DFT (PBEsol) gives a (010) slab of silver(I) permanganate (P21/c) (4.2 Å thin film) a surface energy of 0.2 J/m2.

DFT (PBEsol) gives a (100) slab of Fe7Co (I4/mmm) (9.9 Å thin film) a surface energy of 2.9 J/m2.